| formula | case | theory | remark | shortest Ga–O bond length [Å] | d_max(Ga–O) [Å] |
|---|---|---|---|---|---|
| amorphous InGaZnO4 with a surface OH density of 6.9 nm⁻² | surface Ga atom (bonded to 4 O; 2.0 Å below the surface's top heavy atom; one of 2 alike) | r²SCAN+rVV10 | one small patch, and a learned potential made the glass; the surface is metastable, as it has a lower form | 1.82 | 1.85 |